Rh(C2H4)2(acac) adsorbed on Rh(111) precovered with 1.3 acac per nm² (1.57 nm² cell, acac: acetylacetonate) was studied in r2SCAN+rVV10//rev-vdW-DF2 (remark: the same calculation in rev-vdW-DF2 missed its lab check on clean surfaces; it may split as it lands; the slab's lower magnetic state isn't used), where its ΔΔE_ads vs. clean surface (positive = weaker binding) equals 0.17 eV.
Within r2SCAN+rVV10//rev-vdW-DF2, Mo(CH2CHCHCH2)3 on Mo(110) with 9.1 preadsorbed NH per nm² (surface cell area 1.75 nm²) (remark: the same calculation in rev-vdW-DF2 missed its lab check on clean surfaces; an adsorbed state may be short-lived; the layer has a lower arrangement that the search missed; the clean surface was searched harder than the layer; it binds differently on the clean surface) is found to have a ΔΔE_ads vs. clean surface (positive = weaker binding) of 5.63 eV.
Within rev-vdW-DF2, I adsorbed on the Ir(111) surface with 1.9 preadsorbed EtCp ligands per nm² (surface cell area 1.61 nm²) (remark: this method missed its lab check on clean surfaces; the clean surface's cell may differ in width) is found to have a ΔΔE_ads vs. clean surface (positive = weaker binding) of 0.24 eV.
HCOO* on PhEt-covered Ru(10-15) (1.8 PhEt nm⁻²) (1.69 nm² cell, PhEt: ethylbenzene) was studied in optB88-vdW//rev-vdW-DF2 (remark: the same calculation in rev-vdW-DF2 missed its lab check on clean surfaces; the clean surface's cell may differ in width), where its ΔΔE_ads vs. clean surface (positive = weaker binding) equals -0.24 eV.